{"compound": "AlOF", "space_group": "P21/c", "method": "r2SCAN meta-GGA", "elastic constant (C46) [GPa]": -2.3}
{"compound": "MnThBr6", "space_group": "P-31m", "method": "r2SCAN+U+rVV10", "electron mass (in the ab plane) [m_e]": 11, "electron mass (along c) [m_e]": 4.5}
{"compound": "Rb2AgNbTe4", "space_group": "Fddd", "method": "r2SCAN+rVV10", "volume [Å³ per atom]": 37}
{"compound": "rock salt AmSe", "method": "r2SCAN+rVV10", "magnetisation [T]": 1.51, "spin polarisation at Fermi level [%]": 66}
{"compound": "Pd2InSb", "space_group": "P21/c", "method": "r2SCAN meta-GGA", "states at the Fermi level [per eV per atom]": 0.25}
{"compound": "TbMgInCl6", "space_group": "P-31c", "method": "r2SCAN+rVV10 shifted to the HSE06 gap", "refractive index at long wavelengths": 1.81, "electronic permittivity": 3.27, "refractive index at 589 nm": 1.86, "birefringence at long wavelengths": 0.001, "birefringence at 589 nm": 0.001, "Abbe number": 24}
{"compound": "SrHgGa2Cl8", "space_group": "R-3", "method": "HSE06 hybrid DFT", "calculated least direct gap [eV]": 3.64, "calculated band gap with spin-orbit coupling [eV]": 3.39, "calculated least direct gap with spin-orbit coupling [eV]": 3.65}
{"compound": "CsSc(HPO4)2", "space_group": "P21/c", "method": "r2SCAN meta-GGA", "distance to the next valence band [eV]": 0.00}
{"compound": "Y2ScIr2", "space_group": "C2/m", "method": "r2SCAN meta-GGA", "shear modulus [GPa]": 29.5, "Young's modulus [GPa]": 81.0, "Poisson ratio": 0.37, "density [g/cm³]": 9.22, "hydrostatic bulk modulus [GPa]": 105, "universal anisotropy index": 0.71}
{"compound": "BaMgRhSi", "space_group": "P4/nmm", "method": "r2SCAN meta-GGA", "permittivity at 633 nm (ε1)": -3.1, "permittivity at 633 nm (ε2)": 8.2}
{"compound": "C49 zirconium disilicide", "method": "r2SCAN meta-GGA", "mean interband ε2 from 800 to 2500 nm": 26}
{"compound": "LaAg2In3", "space_group": "Immm", "method": "r2SCAN meta-GGA", "unscreened plasma energy of free electrons [eV]": 3.29, "least unscreened plasma energy over polarisations [eV]": 2.83, "lowest plasmon [eV]": 11.28, "plasmonic quality −ε1/ε2 at 633 nm": 0.62, "sunlight absorbed by an opaque piece [%]": 33, "daylight through a 10 nm film [%]": 23}